We ran r2SCAN with a full core hole on an O atom (neighbours Ga at 1.83 Å (which has 4 O), Zn at 2.00 Å (4 O), In at 2.08 Å (5 O)) in low-density amorphous structure of InGaZnO4 at 4.75 grams per cubic centimetre (pristine, quenched model 1, 1 eV broadening, energies calibrated against the measured ZnO peak) (remark: such values missed their lab check; a learned potential made the glass) and found that its oxygen K-edge photoabsorption onset (defined by σ reaching 0.25 Mb) is 531.39 eV, its O K-edge XAS intensity-weighted average energy (IWAE, 528–548 eV) is 538.61 eV, its E_peak (O K-edge XAS, peak 1 of 3) is 534.9 eV, its hν at the 2nd of 3 O K-edge absorption maxima is 540.8 eV and its O K-edge absorption peak energy (3rd of 3 peaks) is 546.4 eV.